PBEsol+DMFT predicts that the (110) facet of tetragonal Co4Fe5 in I4/mmm, No. 139 (11.9 Å thick) has a theoretical band gap of 0.00 eV.

HISS predicts that tetragonal Fe4Pd5 in I4/mmm, No. 139 has a theoretical band gap of 0.00 eV.

Experimentally, bulk CsS3Sn (triclinic, P-1) has a band gap of 2.44 eV. HISS predicts that the (110) facet of triclinic CsS3Sn in P-1, No. 2 (14.4 Å thick) has a theoretical band gap of 3.48 eV.

HSEsol predicts that the (010) facet of orthorhombic ordered AgCl0.5Br0.5 in Fmm2, No. 42 (17.7 Å thick) has a theoretical band gap of 2.87 eV.